Simulation summary

crystal & symmetry & theory & remark & result \\
\hline
rhombohedral Sr$_3$PbS$_4$ & R-3m & r²SCAN & - & enthalpy of formation -2.0 eV/atom \\
LiSc3Rh8Ga4 & Pm-3m & r²SCAN & - & calculated electronic band gap 0.0 eV \\
AgCu2VTe4 & P-42m & r²SCAN+rVV10 & - & enthalpy of formation -0.2 eV/atom \\
triclinic Li$_{18}$(AsO$_5$)(AsO$_4$)$_5$ & P1 & r²SCAN+rVV10 & - & bulk modulus 71 GPa \\
tetragonal Na$_{17}$CaMg$_{18}$RhBi$_{17}$(001) surface & P4mm & RPBE & relaxed again to a volume 8% larger than its try's & RPBE-calculated carbon adsorption energy ΔE_C* 2.86 eV \\
BaSrLaAlO5 & Pbcm & PBEsol, at the ground state's structure & - & predicted Ce³⁺ 5d level position below the host CBM 0.57 eV \\
monoclinic NH$_4$SmI$_4$ & P2/c & r²SCAN & 4f moments left out & net spin moment 0.0 μB per atom \\
CsBiTe2 & R-3m & r²SCAN+rVV10 & - & net spin moment 0.0 μB per atom \\